Computed values

[r²SCAN+U] K2LiCrF6 (P4/mmm): formation energy from the elements = -3.1 eV atom⁻¹
[r²SCAN] TlMnSe2 (P-3m1): formation energy from the elements = -0.7 eV atom⁻¹
[r²SCANh] Ba2Sr2Nb2O9 (P-3): formation energy from the elements = -3.2 eV atom⁻¹
[HSE06] cobalt ferrite (Imma): formation energy from the elements = -1.7 eV atom⁻¹; vs experiment: CoFe2O4 (Fd-3m): formation enthalpy -1087.8 kJ/mol